According to DFT-r2SCAN, AlNbRu2 (Fm-3m) (under biaxial strain of +1.5% in the (001) plane, other dimensions fixed) has an average distance from each atom to its closest neighbor of 2.692 Å, a shortest Ru–neighbor distance in the first coordination shell of 2.692 Å and a maximum distance from Ru to its first-shell neighbors of 2.692 Å.
According to DFT-r2SCAN, TaAu2 (I4/mmm) (on the lattice of HfAu2) has an average distance from each atom to its closest neighbor of 2.892 Å and a mean distance d_avg of the 10 nearest atoms from the Ta site of 2.905 Å.
According to DFT-r2SCAN, chalcopyrite AgGaS2 (I-42d) (-4.5% biaxial strain in the (001) plane, other dimensions held) has an average distance from each atom to its closest neighbor of 2.287 Å, a shortest S–neighbor distance in the first coordination shell of 2.232 Å and a maximum distance from S to its first-shell neighbors of 2.453 Å.
According to DFT-PBEsol, bismuth phosphate (I41/a) (cell parameters taken from BiVO4) has an average distance from each atom to its closest neighbor of 1.733 Å and a mean distance d_avg of the 4 nearest atoms from the P site of 1.573 Å.
According to DFT-r2SCAN, Ca6GeO8 (Fm-3m) (cell parameters taken from Sr6GeO8) has an average distance from each atom to its closest neighbor of 2.285 Å and a mean distance d_avg of the 6 nearest atoms from the Ca site of 2.540 Å.
According to DFT-r2SCAN, As3Ga4N (Pmm2) (cell parameters taken from Ga4NP3) has an average distance from each atom to its closest neighbor of 2.151 Å and a mean distance d_avg of the 4 nearest atoms from the As site of 2.358 Å.
According to DFT-HSE06, AlInPSb (Pmm2) (cell parameters taken from InAlAsSb) has an average distance from each atom to its closest neighbor of 2.614 Å and a mean distance d_avg of the 4 nearest atoms from the P site of 2.532 Å.
At the DFT-r2SCAN level, Sc4NS3 (Cmmm) (on the lattice of Sc4BS3) shows an average distance from each atom to its closest neighbor of 2.448 Å and a mean distance d_avg of the 6 nearest atoms from the N site of 2.350 Å.
At the DFT-r2SCAN level, InMgZr2 (Pmmm) (cell parameters taken from Zr2ZnIn) shows an average distance from each atom to its closest neighbor of 3.025 Å and a mean distance d_avg of the 12 nearest atoms from the Mg site of 3.058 Å.
At the DFT-r2SCAN level, CuP2Ti (P4/nmm) (cell parameters taken from CuZrP2) shows an average distance from each atom to its closest neighbor of 2.520 Å and a mean distance d_avg of the 8 nearest atoms from the Ti site of 2.691 Å.
At the DFT-r2SCAN level, MnPb2 (I4/mcm) (under +4.5% shear between [110] and [001]) shows an average distance from each atom to its closest neighbor of 2.980 Å, a shortest Pb–neighbor distance in the first coordination shell of 2.963 Å and a maximum distance from Pb to its first-shell neighbors of 3.884 Å.
At the DFT-r2SCAN level, AuZr7 (P4/mmm) (cell parameters taken from Nb7Au) shows an average distance from each atom to its closest neighbor of 2.839 Å and an avg. 1NN shell distance (Zr site) of 2.991 Å.
According to DFT-r2SCAN, nickel disilicide (Fm-3m) (under biaxial strain of +3.6% in the (111) plane, other dimensions fixed) has an average distance from each atom to its closest neighbor of 2.357 Å, a shortest Si–neighbor distance in the first coordination shell of 2.357 Å and a maximum distance from Si to its first-shell neighbors of 2.398 Å.
According to DFT-r2SCAN, Al2LaY (Amm2) (cell parameters taken from LaYGa2) has an average distance from each atom to its closest neighbor of 2.878 Å.
According to DFT-r2SCAN, MoN2Zr (P312) (cell parameters taken from TiMoN2) has an average distance from each atom to its closest neighbor of 2.128 Å and a mean distance d_avg of the 6 nearest atoms from the Zr site of 2.183 Å.
According to DFT-r2SCAN, In3Ga3P4Sb2 (P3m1) (on the lattice of In3Ga3As4Sb2) has an average distance from each atom to its closest neighbor of 2.552 Å and a mean distance d_avg of the 4 nearest atoms from the P site of 2.570 Å.